- Al$_2$CS (Pna2$_1$): HSE06 calculated band gap 3.6 eV